First-principles data

r2SCAN gives La2Ni3PdSi4 [P-4m2, #115] a shortest Ni–Si distance of 2.36 Å, a shortest Pd–Si distance of 2.43 Å and a shortest La–Si distance of 3.14 Å.
r2SCAN+rVV10 gives C10H10Br8N2Sn [P-1] a shortest N–H distance of 1.03 Å, a shortest H–C distance of 1.08 Å, a shortest N–C distance of 1.34 Å, a shortest C–Br distance of 1.87 Å, a shortest H–Br distance of 2.37 Å and a shortest Sn–Br distance of 2.61 Å.
r2SCAN predicts that Rb2KIrH6 [Fm-3m] has a shortest Ir–H distance of 1.68 Å, a shortest K–H distance of 2.59 Å and a shortest Rb–H distance of 3.06 Å.
r2SCAN+rVV10 predicts that C8H4B2S6 [P2_1/c, #14] has a shortest C–H distance of 1.08 Å, a shortest C–C bond length of 1.37 Å, a shortest B–B bond length of 1.67 Å and a shortest C–S distance of 1.71 Å.
r2SCAN+rVV10 gives La2PbSe [I4_1/amd, #141] a shortest La–Se distance of 3.11 Å and a shortest La–Pb distance of 3.19 Å.
r2SCAN+rVV10 gives C12H11CdN9O3 [C2, #5] a shortest O–H distance of 0.97 Å, a shortest C–H distance of 1.08 Å, a shortest C–N distance of 1.17 Å, a shortest C–O distance of 1.35 Å, a shortest C–C bond length of 1.39 Å and a shortest Cd–N distance of 2.26 Å.
r2SCAN gives GaSbF6 [C2/m, #12] a shortest Ga–F distance of 1.89 Å and a shortest Sb–F distance of 2.20 Å.
r2SCAN predicts that Ba2MgAl3Sn4 [P-4m2, #115] has a shortest Al–Sn distance of 2.74 Å, a shortest Mg–Sn distance of 2.91 Å and a shortest Ba–Sn distance of 3.68 Å.
r2SCAN gives CaCl3F12 [R3c, #161] a shortest Cl–F distance of 1.68 Å and a shortest Ca–F distance of 2.25 Å.
r2SCAN gives Nb2FeB2 [P4/mbm, #127] a shortest B–B bond length of 1.80 Å, a shortest Nb–B distance of 2.40 Å and a shortest Fe–B distance of 2.41 Å.
r2SCAN+rVV10 gives K3WOS3Cl [Pca2_1, #29] a shortest W–O distance of 1.75 Å, a shortest W–S distance of 2.21 Å, a shortest K–O distance of 2.69 Å and a shortest K–Cl distance of 3.07 Å.
r2SCAN+rVV10 gives Sr6Sb2N [P2_1/c, #14] a shortest Sr–N distance of 2.55 Å and a shortest Sr–Sb distance of 3.43 Å.
r2SCAN+rVV10 predicts that Sc(ClO4)2(OH)·H2O [P21/c] has a shortest H–O distance of 0.97 Å, a shortest Cl–O distance of 1.42 Å and a shortest Sc–O distance of 2.02 Å.
r2SCAN predicts that Ba2Pd3PtAs4 [P-4m2, #115] has a shortest Pd–As distance of 2.57 Å, a shortest Pt–As distance of 2.60 Å and a shortest Ba–As distance of 3.40 Å.
r2SCAN predicts that BiZrIrO6 [P-31c, #163] has a shortest Ir–O distance of 1.97 Å, a shortest Zr–O distance of 2.10 Å and a shortest Bi–O distance of 2.36 Å.
r2SCAN gives B2 magnesium oxide a shortest Mg–O distance of 2.27 Å.